Calculated properties

Q: What does r2SCAN meta-GGA give for Sm$_3$Rh$_2$ [R-3]?
A: The rhodium electric field gradient (V$_{zz}$) is -7.39 ×10²¹ V/m² and the EFG asymmetry parameter η at the Rh site is 0.74.

Q: What does r2SCAN+rVV10 give for C$_7$H$_4$BClF$_3$KO [P2$_1$/c]?
A: The chlorine electric field gradient (V$_{zz}$) is 34.6 ×10²¹ V/m², the EFG asymmetry parameter η at the Cl site is 0.14, the modulus of the chlorine nuclear quadrupole coupling e²Qq/h is 68.3 MHz and the highest Cl NQR frequency is 34.3 MHz.

Q: What does r2SCAN+rVV10 give for Sr$_2$LaInO [P4/mmm]?
A: The oxygen electric field gradient (V$_{zz}$) is 0.26 ×10²¹ V/m², the EFG asymmetry parameter η at the O site is 0.00, the modulus of the oxygen nuclear quadrupole coupling e²Qq/h is 0.162 MHz and the highest O NQR frequency is 0.049 MHz.

Q: What does r2SCAN meta-GGA give for SrRhCd$_2$ [Cmcm]?
A: The cadmium electric field gradient (V$_{zz}$) is 6.56 ×10²¹ V/m² and the EFG asymmetry parameter η at the Cd site is 0.45.

Task: estimate the r2SCAN+rVV10 result for AuVTe$_4$ [P2$_1$/c].
Answer: vanadium electric field gradient (V$_{zz}$) -1.30 ×10²¹ V/m², EFG asymmetry parameter η at the V site 0.40, modulus of the vanadium nuclear quadrupole coupling e²Qq/h 1.64 MHz and highest V NQR frequency 0.345 MHz

Task: estimate the r2SCAN meta-GGA result for Sr$_2$Mg$_6$RhIr [Fm-3m].
Answer: iridium electric field gradient (V$_{zz}$) 0.00 ×10²¹ V/m²

Task: estimate the r2SCAN meta-GGA result for PdPt$_2$In$_2$ [C2/c].
Answer: palladium electric field gradient (V$_{zz}$) 6.33 ×10²¹ V/m², EFG asymmetry parameter η at the Pd site 0.19, modulus of the palladium nuclear quadrupole coupling e²Qq/h 101 MHz, highest Pd NQR frequency 30.1 MHz, indium electric field gradient (V$_{zz}$) 4.83 ×10²¹ V/m² and EFG asymmetry parameter η at the In site 0.90

Task: estimate the r2SCAN meta-GGA result for Li$_5$Hg$_4$Pb [P4/mmm].
Answer: lead electric field gradient (V$_{zz}$) -11.5 ×10²¹ V/m² and EFG asymmetry parameter η at the Pb site 0.00